DFT results

Ca2IrRh3 (R-3m), neutral vacancy on the Ir sublattice (V_Ir), 24-atom cell, chemical potentials of the pure elements / r2SCAN / defect formation enthalpy ΔHf 1.50 eV
Au6AgIn2Sb (Cm), neutral Au vacancy (next to 1 Ag, 5 Au, 3 In and 1 Sb), 30-atom cell, from the pure elements / r2SCAN / defect formation enthalpy ΔHf 0.34 eV
CrAuSe4 (P2/m), neutral vacancy on the Au sublattice (V_Au), 24-atom cell, chemical potentials of the pure elements / BEEF-vdW (remark: doubtful: it includes the strain energy of another functional's geometry) / defect formation enthalpy ΔHf 1.25 eV
Ba2MgSbO6 (Fm-3m), neutral N interstitial (N_i), 30-atom cell, chemical potentials of the pure elements / PBEsol / defect formation enthalpy ΔHf 0.82 eV
Al6AsSb5 (Pmm2), neutral vacancy on the Sb sublattice (V_Sb) (site 2 of 3), 48-atom cell, chemical potentials of the pure elements / PET-OMat-S (machine-learned potential) / defect formation enthalpy ΔHf 3.08 eV
BaCo2Ga9 (P6/mmm), neutral vacancy on the Ga sublattice (V_Ga) (10-fold site), 24-atom cell, chemical potentials of the pure elements / HSE06 (remark: doubtful: it includes the strain energy of another functional's geometry) / defect formation enthalpy ΔHf 1.51 eV
ZrTi2VS8 (P-1), neutral Ti self-interstitial (Ti_i), 36-atom cell, chemical potentials of the pure elements / PBEsol / defect formation enthalpy ΔHf -4.30 eV
La8GeTe4S3 (R-3m), neutral Te self-interstitial (Te_i), 32-atom cell, chemical potentials of the pure elements / r2SCAN / defect formation enthalpy ΔHf 1.12 eV